rhombohedral Sc$_2$SeTe$_2$ (R3m) by r2SCAN+rVV10 -> energy of formation -1.55 eV/atom
ScZr2Au3Al3 (Amm2), +2% biaxial strain in the (001) plane by HSE06 -> density of states within about 0.2 eV of the Fermi level 0.327 states/eV per atom, energy relative to the unstrained cell 9.863 meV/atom, mean in-plane stress, positive in tension 4.041 GPa
tetragonal Mn$_4$Al$_4$Si$_3$Ge (I4mm), FM state by PBEsol -> volume 13.9 Å³/atom
orthorhombic barium zinc silicide BaZn$_2$Si (Cmcm) by PET-OMat-S (machine-learned potential) -> lowest optical phonon at the zone centre (negative if imaginary) 53.90 cm⁻¹
trigonal Ca-Y-Li-Sn compound CaYLi$_2$Sn$_2$ (P-3m1) by r2SCAN -> theoretical band gap 0.00 eV
GaB3N2P2, sheet, -2% uniaxial strain in its plane, at right angles to a shortest lattice vector by HSEsol (remark: doubtful: the cell may not be fully relaxed) -> theoretical band gap 2.55 eV
CuGaTe2 (Pm), +1.6% biaxial strain in the (001) plane by r2SCAN (remark: doubtful: the gap is so narrow that the bands may be crossed or inverted) -> theoretical smallest direct gap 0.433 eV; vs experiment: unstrained CuGaTe2 (chalcopyrite, I-42d): band gap = 1.23 eV
monoclinic gallium vanadium oxide GaVO$_4$ (P2/c) by r2SCAN -> density 5.286 g/cm³, mean distance to the nearest neighbour 1.815 Å, lattice constant a 4.445 Å, lattice constant b 5.469 Å, lattice constant c 4.773 Å, β of the conventional cell 90.53 °
Co2P (I4/mmm) by HSEsol (remark: doubtful) -> density of states within about 0.4 eV of the Fermi level 0.273 states/eV per atom
Y3Ru2In (P4/mmm) by WC -> theoretical band gap 0.00 eV
Li4UO5 (I4/m) by HSE06 -> lowest optical phonon at the zone centre (negative if imaginary) 159.1 cm⁻¹
RuCu3Al3 (R3m), +2% uniaxial strain along [11-20] by r2SCAN -> lattice constant a 2.749 Å, lattice constant c 42.41 Å, density 6.585 g/cm³, mean distance to the nearest neighbour 2.553 Å, shortest distance from Ru to its first shell of neighbours 2.555 Å, longest distance from Ru to its first shell of neighbours 2.816 Å